Task: estimate the PET-OMat-S (machine-learned potential) result for CuCo4Se8 (F-43m) (-1% equibiaxial strain in (111)).
Answer: strain energy 0.805 meV atom⁻¹ and average in-plane stress (σxx + σyy)/2 (tensile > 0) -0.710 GPa

Q: What does PET-OMAD-S+D3(BJ) (machine-learned potential) give for Pt2ZrS6 (C2/m) (remark: doubtful: it relaxed to a cell whose proportions differ from the given one's by over 8%)?
A: The formation enthalpy is -0.87 eV per atom.